Relaxed structures from a DFT study of S on O's site near the interface of amorphous HfO2 on monolayer WS2

They can include metastable forms and reference structures, such as a clean host or a free molecule. Learned potentials proposed many of the starting structures, and made any amorphous part.

A periodic cell (H8Hf46O95S33W16, charge +1, net moment 1 μB), relaxed in r2SCAN+rVV10:
198
Lattice="12.6808 0 0 0 10.9819 0 0 0 19.6542" pbc="T T T"
S 1.24 1.413 1.427
S 4.401 1.426 1.423
S 7.557 1.43 1.404
S 10.747 1.431 1.415
S 5.982 4.165 1.435
S 9.166 4.154 1.44
S 12.332 4.169 1.414
S 1.255 6.925 1.423
S 7.567 6.902 1.433
S 10.741 6.902 1.403
S 2.837 9.665 1.431
S 9.156 9.668 1.425
S 12.343 9.657 1.395
S 2.825 4.175 1.457
S 4.388 6.922 1.466
S 5.982 9.654 1.459
W 2.837 0.506 2.999
W 5.99 0.509 2.991
W 9.145 0.512 2.959
W 12.305 0.491 2.97
W 4.412 3.241 3.007
W 10.75 3.244 3
W 1.231 3.258 2.979
W 7.572 3.251 2.988
W 2.816 6.006 3.02
W 5.986 5.995 3.005
W 9.161 5.993 2.987
W 12.34 6.017 2.969
W 4.404 8.748 3.02
W 7.569 8.734 2.993
W 10.758 8.736 2.957
W 1.241 8.751 2.986
S 1.201 1.394 4.5
S 10.7 1.384 4.523
S 12.331 4.214 4.53
S 10.744 6.919 4.531
S 9.168 9.648 4.51
S 12.322 9.642 4.529
S 4.425 1.411 4.562
S 7.575 1.42 4.551
S 2.826 4.156 4.574
S 5.999 4.166 4.564
S 9.161 4.164 4.56
S 1.229 6.929 4.562
S 4.411 6.915 4.582
S 7.581 6.911 4.559
S 2.815 9.663 4.573
S 6.002 9.662 4.575
O 11.903 2.492 6.654
H 9.265 10.172 6.691
Hf 1.126 2.81 6.831
O 2.697 1.689 6.919
H 11.306 7.156 7.142
H 9.178 3.33 7.274
H 6.365 5.384 7.43
O 12.094 10.621 7.402
O 9.367 10.797 7.42
O 12.201 7.265 7.489
O 1.663 4.551 7.603
O 6.762 6.258 7.581
O 3.645 6.512 7.625
Hf 10.919 1.156 7.722
O 5.425 3.806 7.801
O 4.383 9.686 7.871
O 9.061 2.759 8.052
O 1.988 9.694 8.074
Hf 3.267 0.414 8.31
O 5.269 0.999 8.253
Hf 3.704 4.621 8.36
O 11.18 4.736 8.505
O 7.664 8.91 8.497
Hf 0.052 9.101 8.468
Hf 6.694 2.542 8.703
Hf 0.219 5.607 8.735
Hf 3.338 8.077 8.714
Hf 6.071 10.105 8.874
S 0.584 1.878 9.133
O 1.376 7.385 9.147
O 7.565 0.602 9.284
Hf 7.275 6.964 9.301
O 9.212 6.355 9.441
O 10.771 8.789 9.435
Hf 9.169 10.017 9.472
O 10.508 0.656 9.601
O 7.512 4.385 9.607
O 5.361 8 9.622
O 3.293 3.131 9.667
Hf 9.646 4.328 9.751
O 0.866 4.22 10.231
O 3.65 5.619 10.15
O 3.056 0.188 10.312
O 0.51 9.668 10.375
O 6.007 2.495 10.539
O 12.203 6.484 10.488
O 11.173 3.201 10.783
O 5.77 10.564 10.774
O 3.114 8.259 10.863
O 8.492 8.495 10.884
O 8.605 2.621 11.039
Hf 10.253 7.321 10.99
O 6.573 6.204 11.146
Hf 1.171 0.465 11.3
Hf 0.939 7.846 11.267
Hf 10.348 1.545 11.429
Hf 2.793 3.971 11.383
Hf 4.664 6.844 11.42
O 8.893 10.881 11.389
Hf 7.131 1.024 11.467
O 10.259 5.335 11.5
Hf 6.832 4.136 11.601
Hf 12.197 4.707 11.83
Hf 4.044 10.125 11.829
O 1.512 5.614 12.032
O 1.801 2.246 12.163
O 4.871 4.402 12.245
O 11.685 8.224 12.178
O 12.072 0.707 12.306
O 5.272 8.58 12.5
O 2.089 10.26 12.561
Hf 8.3 9.278 12.809
O 9.31 7.38 13.043
O 4.538 0.542 13.072
O 6.853 2.415 13.057
O 8.186 4.652 13.076
O 1.524 7.921 13.137
O 7.14 10.849 13.215
O 3.785 6.588 13.286
O 9.816 1.661 13.388
O 12.332 3.549 13.48
O 9.991 9.807 13.584
O 2.771 4.047 13.665
O 12.195 6.117 13.707
Hf 1.817 6.09 14.081
Hf 11.076 7.931 14.124
Hf 11.206 0.342 14.243
Hf 1.37 2.586 14.22
Hf 8.543 3.002 14.338
O 6.038 5.987 14.252
Hf 8.079 6.271 14.433
Hf 5.098 7.825 14.394
O 7.243 8.319 14.447
Hf 5.885 0.871 14.468
Hf 4.633 4.507 14.452
Hf 1.63 9.457 14.483
O 12.269 9.569 14.645
O 1.744 0.539 14.749
O 3.575 9.091 14.92
O 4.79 2.52 15.123
O 10.02 6.162 15.188
Hf 11.58 4.763 15.267
O 12.47 1.745 15.433
O 0.962 4.559 15.397
O 10.195 3.257 15.534
O 1.39 7.531 15.471
O 7.522 1.771 15.563
O 7.835 4.518 15.551
O 3.408 5.745 15.568
O 5.742 10.254 15.673
O 10.193 0.531 15.897
O 9.935 8.709 15.942
O 2.298 2.598 16.169
O 5.276 7.783 16.429
O 12.005 6.547 16.475
O 7.876 6.913 16.513
O 5.315 4.488 16.638
Hf 7.129 8.883 16.64
O 1.658 9.669 16.735
Hf 1.311 0.721 16.801
Hf 3.925 9.503 16.919
Hf 11.242 2.084 17.117
Hf 4.271 2.482 17.111
O 11.849 4.084 17.241
Hf 10.178 7.1 17.159
O 8.1 10.523 17.231
O 3.377 0.532 17.341
Hf 0.842 7.724 17.334
Hf 1.261 3.99 17.36
Hf 7.214 5.062 17.364
Hf 10.272 10.171 17.435
O 12.085 0.124 17.502
Hf 7.765 1.555 17.534
Hf 3.832 5.983 17.506
O 5.82 1.554 17.934
O 1.647 5.921 17.939
O 3.095 7.908 17.873
O 11.602 8.453 18.009
O 0.582 2.219 18.086
O 3.289 3.994 18.111
O 7.831 3.432 18.193
O 5.691 9.46 18.175
O 9.752 1.283 18.261
O 9.189 5.639 18.267
O 8.929 8.478 18.288
H 5.882 10.347 18.519
H 9.568 4.838 18.646
O 5.706 6.099 18.558
H 5.877 6.942 18.996
H 8.769 8.275 19.214

A periodic cell (H8Hf46O95S33W16, charge +3, net moment 1 μB), relaxed in r2SCAN+rVV10:
198
Lattice="12.6808 0 0 0 10.9819 0 0 0 19.6542" pbc="T T T"
S 10.65 6.838 1.438
S 1.158 6.856 1.446
S 12.243 9.6 1.438
S 1.138 1.34 1.47
S 4.308 1.353 1.463
S 7.474 1.357 1.455
S 10.652 1.362 1.482
S 2.726 4.094 1.488
S 5.89 4.088 1.465
S 9.075 4.082 1.479
S 12.235 4.094 1.46
S 4.297 6.847 1.481
S 7.48 6.834 1.459
S 2.739 9.6 1.458
S 5.887 9.591 1.483
S 9.06 9.609 1.471
W 2.739 0.436 3.037
W 5.896 0.437 3.033
W 9.051 0.444 3.025
W 12.217 0.423 3.029
W 1.137 3.179 3.019
W 4.319 3.168 3.042
W 7.478 3.181 3.029
W 2.72 5.937 3.039
W 5.894 5.924 3.027
W 9.067 5.926 3.02
W 12.251 5.954 3.002
W 1.147 8.681 3.015
W 4.31 8.675 3.04
W 7.47 8.663 3.02
W 10.663 8.669 2.997
W 10.653 3.18 3.051
S 9.064 9.563 4.546
S 1.116 1.319 4.564
S 4.325 1.34 4.603
S 10.616 1.328 4.596
S 7.472 1.354 4.601
S 2.734 4.095 4.606
S 5.902 4.101 4.595
S 9.059 4.106 4.601
S 12.241 4.155 4.567
S 4.318 6.844 4.6
S 7.483 6.841 4.583
S 10.65 6.85 4.564
S 1.144 6.862 4.586
S 2.726 9.585 4.598
S 5.903 9.584 4.604
S 12.233 9.565 4.571
Hf 1.042 3.034 6.712
H 9.047 10.033 6.686
O 11.869 2.591 6.9
H 11.324 7.326 6.962
O 2.501 1.837 7.105
H 9.048 3.422 7.206
H 6.302 5.439 7.409
O 12.186 7.433 7.387
O 9.291 10.674 7.366
O 12.085 10.827 7.358
Hf 10.678 1.181 7.557
O 1.593 4.733 7.605
O 6.769 6.276 7.565
O 3.625 6.538 7.762
O 4.433 9.762 7.8
O 5.361 3.862 7.899
O 8.968 2.805 7.954
O 2.012 9.854 7.988
O 5.339 1.065 8.185
Hf 3.361 0.514 8.274
Hf 0.057 9.299 8.358
Hf 3.647 4.655 8.454
O 11.175 4.885 8.482
O 7.707 8.897 8.53
Hf 0.159 5.852 8.641
Hf 3.317 8.231 8.636
Hf 6.717 2.603 8.687
Hf 6.128 10.125 8.823
O 1.323 7.596 9.086
O 7.602 0.619 9.264
Hf 7.293 6.925 9.299
S 0.805 2.646 9.39
O 9.246 6.42 9.447
O 10.842 8.829 9.428
O 10.528 0.756 9.473
Hf 9.211 10.013 9.463
O 7.552 4.471 9.608
O 5.389 8.064 9.564
O 3.15 3.087 9.721
Hf 9.682 4.394 9.747
O 0.754 4.106 10.049
O 3.033 0.289 10.245
O 3.756 5.491 10.303
O 0.486 9.906 10.255
O 6.045 2.528 10.524
O 12.373 6.493 10.551
O 3.121 8.36 10.73
O 5.752 10.614 10.706
O 11.202 3.233 10.761
O 8.561 8.521 10.903
O 8.635 2.66 10.987
Hf 10.309 7.354 10.999
O 6.535 6.216 11.161
Hf 0.91 8.117 11.199
Hf 1.193 0.581 11.306
Hf 4.678 7.021 11.32
Hf 7.17 1.029 11.428
Hf 10.367 1.565 11.389
O 8.957 10.914 11.357
O 10.32 5.376 11.466
Hf 3.109 3.918 11.625
Hf 6.918 4.141 11.627
Hf 4.069 10.232 11.811
Hf 12.247 4.703 11.895
O 1.591 5.248 12.101
O 11.726 8.324 12.149
O 1.888 2.27 12.221
O 12.095 0.752 12.262
O 5.014 4.15 12.413
O 5.212 8.659 12.505
O 2.046 10.221 12.459
Hf 8.357 9.281 12.821
O 4.546 0.634 13.043
O 6.97 2.376 13.044
O 9.385 7.384 13.043
O 1.589 7.847 13.019
O 8.275 4.648 13.075
O 3.839 6.53 13.136
O 7.126 10.809 13.135
O 9.864 1.679 13.35
O 12.338 3.508 13.506
O 12.21 6.093 13.633
O 10.032 9.826 13.596
O 2.924 3.972 13.812
Hf 1.92 6.052 14.04
Hf 11.128 7.929 14.142
Hf 11.248 0.365 14.226
O 6.097 5.961 14.232
Hf 1.422 2.574 14.268
Hf 8.601 2.992 14.359
Hf 8.127 6.27 14.434
Hf 5.101 7.753 14.365
O 7.259 8.301 14.403
Hf 1.671 9.421 14.429
Hf 5.952 0.862 14.455
Hf 4.771 4.441 14.568
O 12.323 9.58 14.597
O 1.789 0.512 14.717
O 3.614 9.077 14.875
O 4.875 2.452 15.217
O 10.056 6.122 15.183
Hf 11.63 4.747 15.254
O 12.523 1.725 15.449
O 1.028 4.554 15.381
O 1.419 7.515 15.384
O 7.834 4.504 15.543
O 3.544 5.855 15.51
O 7.574 1.74 15.561
O 10.242 3.239 15.55
O 5.78 10.275 15.665
O 10.248 0.524 15.883
O 10.017 8.677 15.911
O 2.335 2.558 16.195
O 12.052 6.563 16.39
O 5.32 7.792 16.388
O 7.927 6.914 16.502
Hf 7.152 8.877 16.618
O 5.352 4.483 16.666
O 1.697 9.639 16.672
Hf 1.338 0.686 16.794
Hf 3.966 9.487 16.886
Hf 11.285 2.073 17.13
Hf 4.306 2.41 17.177
O 11.899 4.088 17.229
Hf 10.235 7.076 17.152
O 8.154 10.5 17.189
Hf 0.889 7.712 17.278
O 3.401 0.495 17.368
Hf 1.304 3.966 17.365
Hf 7.268 5.06 17.378
Hf 10.32 10.152 17.415
O 12.129 0.096 17.498
Hf 7.807 1.526 17.543
Hf 3.873 5.978 17.5
O 3.136 7.9 17.839
O 1.692 5.914 17.888
O 5.871 1.516 17.993
O 11.674 8.412 17.989
O 0.606 2.198 18.087
O 3.325 3.984 18.105
O 7.879 3.413 18.171
O 5.731 9.438 18.156
O 9.795 1.248 18.258
O 9.23 5.628 18.268
O 9.017 8.476 18.276
O 5.741 6.113 18.548
H 5.912 10.32 18.52
H 9.608 4.831 18.66
H 5.913 6.948 19.001
H 8.886 8.303 19.213

A periodic cell (H8Hf46O95S33W16, charge +2), relaxed in r2SCAN+rVV10:
198
Lattice="12.6808 0 0 0 10.9819 0 0 0 19.6542" pbc="T T T"
S 4.315 1.427 1.443
S 7.478 1.432 1.433
S 12.241 4.168 1.438
S 1.167 6.928 1.432
S 7.485 6.905 1.448
S 10.652 6.909 1.425
S 2.745 9.668 1.443
S 9.067 9.676 1.449
S 12.249 9.667 1.423
S 1.147 1.412 1.451
S 10.66 1.436 1.455
S 2.735 4.17 1.47
S 5.898 4.162 1.453
S 9.082 4.154 1.468
S 4.305 6.919 1.469
S 5.894 9.662 1.47
W 2.748 0.507 3.016
W 5.903 0.51 3.013
W 9.059 0.515 2.996
W 12.221 0.495 3.007
W 4.325 3.241 3.025
W 10.663 3.25 3.034
W 1.144 3.256 2.999
W 7.485 3.252 3.015
W 2.729 6.008 3.027
W 5.9 5.996 3.017
W 9.073 5.997 3.009
W 12.256 6.024 2.983
W 4.316 8.747 3.027
W 7.478 8.736 3.007
W 10.668 8.74 2.983
W 1.153 8.753 3.002
S 1.124 1.395 4.533
S 12.253 4.228 4.548
S 9.071 9.643 4.532
S 4.334 1.412 4.582
S 7.483 1.422 4.58
S 10.617 1.392 4.566
S 2.737 4.16 4.59
S 5.908 4.171 4.582
S 9.07 4.172 4.588
S 1.148 6.931 4.572
S 4.323 6.916 4.589
S 7.489 6.914 4.573
S 10.659 6.92 4.551
S 12.237 9.641 4.559
S 2.731 9.66 4.584
S 5.91 9.659 4.587
O 11.856 2.589 6.694
H 9.181 10.18 6.653
Hf 1.065 2.951 6.791
O 2.578 1.78 7.029
H 11.317 7.236 7.046
H 9.123 3.41 7.256
H 6.338 5.413 7.426
O 12.197 7.353 7.431
O 9.411 10.756 7.395
O 12.201 10.883 7.471
O 1.635 4.655 7.641
O 6.792 6.261 7.573
Hf 10.807 1.249 7.676
O 3.648 6.518 7.729
O 4.43 9.75 7.817
O 5.421 3.848 7.863
O 9.032 2.808 8.016
O 2.025 9.799 8.007
O 5.334 1.047 8.208
Hf 3.35 0.503 8.299
Hf 3.69 4.614 8.448
Hf 0.076 9.244 8.372
O 11.186 4.824 8.51
O 7.712 8.905 8.505
Hf 3.335 8.186 8.641
Hf 6.727 2.58 8.703
Hf 0.193 5.756 8.686
Hf 6.12 10.114 8.838
O 1.346 7.533 9.099
O 7.601 0.599 9.269
S 0.53 2.435 9.33
Hf 7.303 6.935 9.302
O 9.251 6.4 9.435
O 10.835 8.811 9.415
Hf 9.211 10.017 9.461
O 10.517 0.711 9.562
O 7.551 4.442 9.626
O 5.4 8.045 9.571
O 3.333 3.096 9.727
Hf 9.672 4.378 9.771
O 0.737 3.942 10.064
O 3.039 0.262 10.273
O 3.698 5.543 10.274
O 0.488 9.838 10.266
O 6.044 2.502 10.533
O 12.368 6.458 10.551
O 3.129 8.347 10.746
O 5.749 10.588 10.726
O 11.12 3.235 10.854
O 8.549 8.497 10.891
O 8.602 2.619 11.021
Hf 10.308 7.35 10.984
O 6.539 6.198 11.155
Hf 0.931 8.061 11.201
Hf 1.172 0.568 11.266
Hf 4.675 6.985 11.327
Hf 7.151 1.009 11.45
Hf 10.346 1.538 11.432
O 8.923 10.88 11.378
Hf 3.068 3.888 11.543
O 10.312 5.393 11.48
Hf 6.899 4.119 11.63
Hf 4.045 10.203 11.82
Hf 12.236 4.672 11.879
O 1.567 5.255 12.061
O 1.868 2.239 12.205
O 11.729 8.286 12.151
O 12.089 0.728 12.289
O 4.98 4.156 12.373
O 5.211 8.632 12.512
O 2.028 10.208 12.462
Hf 8.345 9.262 12.816
O 9.367 7.37 13.043
O 1.595 7.827 13.028
O 4.538 0.602 13.061
O 6.935 2.363 13.069
O 8.266 4.623 13.079
O 3.831 6.508 13.147
O 7.124 10.793 13.168
O 9.839 1.632 13.391
O 12.337 3.493 13.513
O 12.22 6.075 13.649
O 10.027 9.796 13.592
O 2.892 3.957 13.787
Hf 1.898 6.02 14.025
Hf 11.118 7.901 14.132
Hf 11.248 0.327 14.237
O 6.089 5.932 14.225
Hf 1.413 2.549 14.25
Hf 8.586 2.969 14.366
Hf 8.118 6.249 14.431
Hf 5.09 7.727 14.362
O 7.247 8.28 14.41
Hf 1.665 9.401 14.422
Hf 5.934 0.841 14.465
Hf 4.74 4.421 14.532
O 12.315 9.543 14.61
O 1.78 0.489 14.72
O 3.607 9.058 14.876
O 4.856 2.442 15.205
O 10.053 6.108 15.178
Hf 11.625 4.725 15.254
O 12.514 1.7 15.449
O 1.019 4.532 15.386
O 1.417 7.488 15.386
O 7.84 4.489 15.549
O 3.526 5.82 15.505
O 7.56 1.725 15.578
O 10.234 3.22 15.554
O 5.766 10.256 15.686
O 10.24 0.496 15.894
O 10 8.66 15.917
O 2.327 2.537 16.189
O 12.046 6.531 16.405
O 5.309 7.764 16.386
O 7.917 6.893 16.503
Hf 7.144 8.853 16.614
O 5.346 4.464 16.655
O 1.693 9.618 16.675
Hf 1.332 0.665 16.791
Hf 3.959 9.468 16.884
Hf 11.277 2.05 17.128
Hf 10.229 7.058 17.149
Hf 4.297 2.399 17.167
O 11.892 4.062 17.232
O 8.14 10.476 17.206
Hf 0.887 7.688 17.273
O 3.396 0.476 17.364
Hf 1.296 3.944 17.36
Hf 7.254 5.04 17.375
Hf 10.312 10.13 17.424
O 12.123 0.075 17.503
Hf 3.867 5.957 17.488
Hf 7.794 1.506 17.554
O 3.129 7.877 17.837
O 1.688 5.89 17.889
O 5.857 1.503 17.992
O 11.668 8.396 17.986
O 0.602 2.176 18.085
O 3.32 3.963 18.102
O 7.867 3.396 18.177
O 5.724 9.39 18.164
O 9.786 1.229 18.262
O 9.225 5.607 18.262
O 9.012 8.45 18.286
O 5.731 6.097 18.546
H 5.914 10.263 18.543
H 9.601 4.808 18.65
H 5.896 6.945 18.977
H 8.873 8.256 19.217

A periodic cell (H8Hf46O95S33W16), relaxed in r2SCAN+rVV10:
198
Lattice="12.6808 0 0 0 10.9819 0 0 0 19.6542" pbc="T T T"
S 1.302 1.457 1.416
S 4.453 1.466 1.415
S 7.606 1.468 1.384
S 10.805 1.468 1.389
S 2.881 4.214 1.449
S 6.033 4.204 1.426
S 9.219 4.188 1.424
S 12.39 4.203 1.4
S 7.617 6.936 1.42
S 10.796 6.931 1.384
S 1.309 6.956 1.41
S 2.897 9.706 1.419
S 6.036 9.692 1.446
S 9.212 9.702 1.398
S 12.405 9.692 1.368
S 4.443 6.963 1.461
W 9.199 0.546 2.929
W 12.365 0.527 2.946
W 10.816 8.771 2.929
W 2.889 0.546 2.992
W 6.044 0.547 2.977
W 1.286 3.298 2.974
W 4.466 3.281 2.999
W 7.626 3.286 2.972
W 10.805 3.279 2.979
W 2.872 6.043 3.01
W 6.04 6.033 2.997
W 9.215 6.028 2.97
W 12.392 6.048 2.956
W 1.299 8.786 2.964
W 4.459 8.787 3.011
W 7.626 8.771 2.975
S 1.25 1.439 4.495
S 10.752 1.412 4.492
S 7.635 1.453 4.531
S 9.217 4.198 4.543
S 12.378 4.239 4.521
S 7.639 6.949 4.546
S 1.279 6.966 4.548
S 10.799 6.959 4.512
S 9.23 9.686 4.485
S 12.382 9.676 4.494
S 4.481 1.45 4.553
S 2.881 4.199 4.564
S 6.056 4.202 4.555
S 4.465 6.954 4.575
S 2.865 9.7 4.561
S 6.062 9.7 4.562
O 11.918 2.41 6.644
H 9.247 10.142 6.721
O 2.797 1.689 6.878
Hf 1.139 2.691 6.995
H 11.3 7.109 7.16
O 11.955 10.34 7.245
H 9.059 3.304 7.257
H 6.361 5.381 7.431
O 9.309 10.804 7.422
O 12.196 7.205 7.505
O 1.652 4.499 7.613
O 6.745 6.261 7.582
O 3.627 6.491 7.598
Hf 11.027 0.985 7.681
O 5.417 3.794 7.785
O 4.356 9.651 7.891
O 8.915 2.801 8.074
O 1.964 9.608 8.054
Hf 3.202 0.364 8.3
O 5.235 0.977 8.283
Hf 3.696 4.608 8.34
O 11.163 4.692 8.5
O 7.628 8.903 8.507
Hf 0.039 9.019 8.488
Hf 6.668 2.531 8.707
Hf 3.327 8.027 8.734
Hf 0.214 5.546 8.761
Hf 6.035 10.099 8.897
S 0.644 1.464 9.007
O 1.374 7.327 9.168
O 7.537 0.593 9.302
Hf 7.253 6.949 9.317
O 9.196 6.344 9.431
O 10.739 8.778 9.45
Hf 9.137 10.013 9.469
O 10.493 0.645 9.57
O 3.242 3.129 9.644
O 7.463 4.416 9.634
O 5.336 7.969 9.643
Hf 9.617 4.306 9.727
O 3.647 5.615 10.128
O 3.071 0.138 10.322
O 0.854 4.29 10.264
O 0.51 9.6 10.405
O 12.155 6.494 10.482
O 5.99 2.498 10.557
O 11.176 3.191 10.763
O 5.774 10.544 10.807
O 3.098 8.22 10.903
O 8.463 8.488 10.887
O 8.599 2.619 11.023
Hf 10.227 7.31 10.988
O 6.579 6.223 11.186
Hf 1.163 0.421 11.293
Hf 2.671 3.973 11.326
Hf 0.937 7.791 11.294
Hf 10.349 1.54 11.4
O 8.885 10.877 11.387
Hf 7.123 1.025 11.467
O 10.228 5.318 11.496
Hf 4.649 6.792 11.455
Hf 6.815 4.146 11.608
Hf 12.172 4.717 11.815
Hf 4.034 10.091 11.839
O 1.766 2.231 12.149
O 1.49 5.678 12.076
O 11.656 8.206 12.192
O 12.055 0.683 12.294
O 4.867 4.474 12.251
O 5.274 8.554 12.51
O 2.093 10.257 12.585
Hf 8.276 9.275 12.806
O 4.525 0.514 13.088
O 6.839 2.418 13.062
O 8.171 4.655 13.09
O 9.283 7.379 13.053
O 1.487 7.94 13.175
O 7.139 10.859 13.227
O 3.767 6.598 13.338
O 9.809 1.675 13.369
O 12.322 3.561 13.475
O 2.741 4.053 13.642
O 9.966 9.81 13.587
O 12.171 6.127 13.737
Hf 1.791 6.1 14.103
Hf 11.056 7.939 14.12
Hf 11.182 0.347 14.232
Hf 1.352 2.591 14.207
Hf 8.531 3.002 14.332
O 6.021 5.998 14.286
Hf 4.601 4.522 14.433
Hf 8.063 6.272 14.443
Hf 5.091 7.842 14.411
Hf 5.869 0.873 14.467
O 7.235 8.327 14.465
Hf 1.611 9.466 14.502
O 12.246 9.579 14.655
O 1.733 0.546 14.756
O 3.555 9.09 14.942
O 4.776 2.535 15.11
O 10.005 6.173 15.205
Hf 11.561 4.77 15.275
O 12.454 1.747 15.428
O 0.939 4.56 15.403
O 10.182 3.258 15.532
O 1.366 7.539 15.503
O 7.511 1.776 15.566
O 7.831 4.516 15.561
O 3.373 5.716 15.595
O 5.73 10.251 15.674
O 10.176 0.534 15.895
O 9.907 8.719 15.955
O 2.286 2.607 16.166
O 5.261 7.787 16.45
O 11.988 6.534 16.52
O 7.857 6.914 16.525
Hf 7.118 8.887 16.646
O 5.303 4.485 16.653
Hf 1.3 0.73 16.802
O 1.642 9.678 16.759
Hf 3.908 9.505 16.934
Hf 11.229 2.085 17.111
Hf 4.26 2.496 17.1
O 11.834 4.077 17.248
Hf 10.159 7.108 17.168
O 8.083 10.531 17.245
O 3.367 0.54 17.34
Hf 1.247 3.994 17.361
Hf 7.199 5.061 17.367
Hf 0.825 7.725 17.359
Hf 10.255 10.18 17.438
O 12.069 0.133 17.503
Hf 7.752 1.564 17.534
Hf 3.817 5.98 17.517
O 5.806 1.561 17.927
O 3.08 7.908 17.89
O 1.634 5.919 17.959
O 11.58 8.47 18.017
O 0.575 2.222 18.087
O 3.274 3.99 18.119
O 7.819 3.436 18.206
O 5.675 9.475 18.183
O 9.739 1.292 18.26
O 9.176 5.644 18.273
O 8.902 8.481 18.296
H 5.867 10.368 18.514
H 9.559 4.842 18.648
O 5.696 6.101 18.566
H 5.865 6.952 18.988
H 8.732 8.268 19.218

A periodic cell (H8Hf46O95S33W16, charge +1, net moment 1 μB), relaxed in r2SCAN+rVV10:
198
Lattice="12.6808 0 0 0 10.9819 0 0 0 19.6542" pbc="T T T"
S 1.446 1.44 1.497
S 4.595 1.449 1.521
S 7.75 1.446 1.486
S 10.948 1.445 1.487
S 3.025 4.187 1.539
S 6.173 4.189 1.509
S 9.358 4.169 1.492
S 12.545 4.173 1.485
S 1.454 6.923 1.493
S 4.59 6.948 1.544
S 7.754 6.926 1.489
S 10.944 6.913 1.456
S 3.04 9.686 1.507
S 6.179 9.688 1.53
S 9.361 9.695 1.48
S 12.553 9.676 1.45
W 9.35 0.534 3.034
W 12.528 0.511 3.037
W 9.353 6.013 3.03
W 12.532 6.013 3.034
W 1.44 8.756 3.04
W 7.773 8.76 3.049
W 10.964 8.755 3.004
W 3.014 0.529 3.079
W 6.184 0.533 3.078
W 1.432 3.263 3.076
W 4.606 3.272 3.09
W 7.768 3.274 3.051
W 10.95 3.271 3.053
W 3.019 6.018 3.091
W 6.186 6.02 3.073
W 4.604 8.77 3.093
S 1.402 1.421 4.61
S 4.6 1.44 4.649
S 7.78 1.449 4.619
S 10.927 1.424 4.594
S 6.204 4.192 4.634
S 9.361 4.192 4.609
S 12.521 4.202 4.607
S 1.42 6.934 4.62
S 7.788 6.935 4.612
S 10.936 6.931 4.569
S 3.003 9.673 4.633
S 6.209 9.679 4.643
S 9.383 9.661 4.56
S 12.532 9.655 4.57
S 3.02 4.183 4.651
S 4.614 6.933 4.651
H 9.222 10.21 6.717
O 12.077 2.623 7.041
H 11.197 7.575 7.043
O 11.728 10.463 7.141
O 2.478 2.004 7.172
H 9.088 3.377 7.188
H 6.306 5.421 7.447
O 12.09 7.575 7.406
O 9.146 10.905 7.38
O 1.587 4.876 7.532
O 6.704 6.301 7.564
O 3.655 6.642 7.625
Hf 10.873 1.16 7.651
O 5.315 3.874 7.8
O 4.287 9.792 7.827
O 8.988 2.816 7.975
O 1.903 9.759 7.967
Hf 1.025 3.005 8.089
Hf 3.115 0.522 8.322
O 5.135 1.091 8.261
Hf 3.611 4.762 8.282
O 10.969 4.975 8.305
O 7.548 8.973 8.457
Hf 12.651 9.336 8.494
Hf 0.037 5.863 8.553
Hf 6.588 2.585 8.692
Hf 3.232 8.214 8.663
Hf 5.969 10.195 8.837
O 1.276 7.505 9.072
S 0.363 0.979 9.199
O 7.446 0.676 9.272
Hf 7.183 7.056 9.281
O 9.088 6.42 9.428
Hf 9.058 10.069 9.427
O 10.294 0.737 9.513
O 2.887 3.188 9.518
O 10.681 8.875 9.48
O 7.45 4.369 9.583
Hf 9.575 4.39 9.595
O 5.275 8.081 9.598
O 0.522 4.253 9.812
O 3.685 5.527 10.163
O 3.024 0.197 10.334
O 12.128 6.515 10.43
O 5.896 2.532 10.538
O 0.485 9.594 10.512
O 11.048 3.168 10.596
O 3.043 8.251 10.799
O 5.735 10.561 10.763
O 8.376 8.511 10.859
Hf 10.163 7.343 10.968
O 8.489 2.619 11.085
O 6.478 6.204 11.107
Hf 0.874 7.806 11.222
Hf 4.597 6.933 11.346
Hf 1.119 0.425 11.44
Hf 10.246 1.554 11.386
Hf 2.888 3.959 11.424
O 10.22 5.321 11.394
O 8.801 10.897 11.365
Hf 7.038 1.053 11.474
Hf 6.809 4.146 11.583
Hf 12.15 4.628 11.598
Hf 4.024 10.156 11.836
O 1.476 5.425 11.934
O 1.748 2.273 12.118
O 11.603 8.184 12.173
O 11.984 0.716 12.32
O 4.821 4.257 12.276
O 5.209 8.584 12.515
O 2.125 10.187 12.61
Hf 8.206 9.271 12.783
O 4.528 0.604 13.029
O 9.221 7.369 13.01
O 6.785 2.43 13.083
O 8.156 4.66 13.066
O 1.473 7.859 13.093
O 3.72 6.542 13.179
O 7.085 10.854 13.224
O 9.747 1.657 13.369
O 12.269 3.569 13.367
O 9.903 9.791 13.563
O 2.726 4.015 13.68
O 12.178 6.131 13.705
Hf 1.742 6.04 14.021
Hf 11.012 7.903 14.089
Hf 11.107 0.315 14.229
Hf 1.267 2.59 14.187
O 5.978 5.934 14.219
Hf 8.484 3 14.32
Hf 8.012 6.266 14.422
Hf 4.996 7.741 14.376
O 7.147 8.298 14.432
Hf 5.845 0.869 14.484
Hf 4.592 4.446 14.454
Hf 1.571 9.399 14.469
O 12.202 9.537 14.616
O 1.635 0.515 14.707
O 3.529 9.073 14.914
O 4.723 2.482 15.152
Hf 11.52 4.762 15.203
O 9.957 6.161 15.158
O 12.381 1.758 15.398
O 0.896 4.527 15.358
O 1.359 7.484 15.442
O 10.134 3.262 15.506
O 7.768 4.512 15.546
O 3.389 5.777 15.507
O 7.467 1.77 15.572
O 5.679 10.28 15.717
O 10.104 0.532 15.893
O 9.839 8.713 15.947
O 2.217 2.571 16.147
O 11.94 6.545 16.437
O 5.224 7.768 16.406
O 7.814 6.905 16.51
O 5.248 4.473 16.635
Hf 7.067 8.874 16.618
O 1.599 9.645 16.703
Hf 1.234 0.701 16.76
Hf 3.874 9.485 16.909
Hf 11.169 2.083 17.091
Hf 4.193 2.444 17.126
Hf 10.117 7.096 17.141
O 11.783 4.082 17.204
O 3.301 0.511 17.341
Hf 1.181 3.964 17.335
Hf 0.781 7.701 17.295
O 8.028 10.511 17.261
Hf 7.153 5.053 17.359
Hf 10.202 10.164 17.435
O 12.02 0.108 17.453
Hf 7.706 1.546 17.539
Hf 3.766 5.96 17.473
O 1.581 5.9 17.901
O 3.041 7.885 17.858
O 5.761 1.562 17.96
O 11.55 8.44 17.991
O 0.502 2.198 18.065
O 3.209 3.975 18.094
O 7.785 3.429 18.195
O 5.633 9.389 18.197
O 9.702 1.276 18.27
O 9.131 5.644 18.271
O 8.889 8.469 18.312
H 9.513 4.833 18.628
O 5.63 6.092 18.555
H 5.845 10.256 18.574
H 5.784 6.968 18.932
H 8.733 8.223 19.229
